h-BN, Mg at the B position (Mg$_{\mathrm{B}}$), at the measured lattice, charge 0, spin 1/2, about C1 symmetry, nucleus: B with 3 N at 1.42 to 1.45 Å, 1.42 Å from the atom with the most spin by HSE (remark: in a test radical the isotropic part was over 25% off the all-electron value) -> isotropic ¹¹B hyperfine coupling constant -14.9 MHz, ¹¹B anisotropic hyperfine constant b (A∥ = a + 2b) 4.39 MHz